r2SCAN predicts that In2NSb (space group Pmc21) has a volume of 23.9 Å³/atom.